First-principles data

Task: estimate the DFT-r2SCAN result for the (101) surface of PrAlGe in I41md (ending in Pr over Al and, on the other side, ending in Pr over Ge).
Answer: mean E_surf 1.15 J m-2 and isotropic part of the mean tensile surface stress 0.7 N/m

Task: estimate the DFT-r2SCAN result for CeErS3 (001) in P21/m (terminated by S over Ce and, on the other side, terminated by S over S and Ce).
Answer: mean E_surf 0.85 J m-2 and isotropic part of the mean tensile surface stress 1.0 N/m

Task: estimate the DFT-r2SCAN result for Cu2O (11-1) in P21/m (terminated by half a layer of O over 2 Cu).
Answer: mean E_surf 0.55 J m-2 and isotropic part of the mean tensile surface stress 0.3 N/m

Task: estimate the DFT-r2SCAN result for PtCu2Zn (001) in P4/mmm (terminated by PtZn over 2 Cu and, on the other side, terminated by 2 Cu over PtZn).
Answer: mean E_surf 1.77 J m-2 and isotropic part of the mean tensile surface stress 1.7 N/m